Simulation summary

Cu₂Yb (Imma)
functional: DFT-r2SCAN
Yb 5d electron count per atom (filled states): 2.1
centre of gravity of the occupied Yb 5d states with respect to the Fermi energy: -2.85 eV
Yb 4f electron count per atom (filled states): 13.7
centre of gravity of the occupied Yb 4f states with respect to the Fermi energy: -0.35 eV
Cu 3d electron count per atom (filled states): 9.7
centre of gravity of the occupied Cu 3d states with respect to the Fermi energy: -3.15 eV

Heusler InCu₂Lu
functional: DFT-r2SCAN
imaginary part of the dielectric constant due to interband transitions at 3 eV: 15
imaginary part of the dielectric constant due to interband transitions at 5 eV: 9.1

Pt₂LaSr (P4/mmm)
functional: DFT-r2SCAN
free-carrier plasma energy without interband screening: 4.84 eV
lowest of the three principal unscreened plasma energies: 4.73 eV
lowest plasmon frequency: 10.66 eV
solar absorptance α_s (opaque): 48 %
T_vis of a 10 nm film: 27 %
hyperbolic window width: 0.00 eV

Ba₇H₁₂Cl₂ (P-6)
functional: DFT-r2SCAN
mean Ba Bader volume: 27.2 Å^3
mean H Bader volume: 13.5 Å^3
mean Cl Bader volume: 31.9 Å^3